* monoclinic lanthanum(III) molybdate (C2/c, monoclinic): r²SCAN electronic permittivity by r2SCAN 3.83
* tetragonal ScSF (P4_2/mmc, tetragonal): r²SCAN electronic permittivity by r2SCAN 5.14
* orthorhombic LiSr4BiTe3 (Pbcm, orthorhombic): r²SCAN electronic permittivity by r2SCAN 6.32
* trigonal Bi2Mg6O9 (P-3, trigonal): r²SCAN electronic permittivity by r2SCAN 3.34
* monoclinic LiY2CuSe4 (P2_1/c, monoclinic): r²SCAN electronic permittivity by r2SCAN 6.71
* chalcopyrite BeCN2: r²SCAN electronic permittivity by r2SCAN 4.59
* chalcopyrite silver aluminum sulfide: r²SCAN electronic permittivity by r2SCAN 5.30
* tetragonal CaZrN2 (I4_1/amd, tetragonal): r²SCAN electronic permittivity by r2SCAN 9.76
* tetragonal Cu2InAlTe4 (I-4, tetragonal): r²SCAN electronic permittivity by r2SCAN 9.89
* tetragonal BeGa2Se4 (I-4, tetragonal): r²SCAN electronic permittivity by r2SCAN 6.74
* rock-salt RbF (Fm-3m): r²SCAN electronic permittivity by r2SCAN 2.06 [experimental value: electronic permittivity = 1.93]
* trigonal LiCuMgSe2 (P3m1, trigonal): r²SCAN electronic permittivity by r2SCAN 6.82
* monoclinic Hg2(HF)(OH)2F2 (P2_1, monoclinic): r²SCAN electronic permittivity by r2SCAN 3.15
* BeBCN3 (C2221): r²SCAN electronic permittivity by r2SCAN 4.56
* monoclinic NaBTeO5 (C2/c, monoclinic): r²SCAN electronic permittivity by r2SCAN 3.52
* orthorhombic CsNaF2 (Pnma, orthorhombic): r²SCAN electronic permittivity by r2SCAN 2.23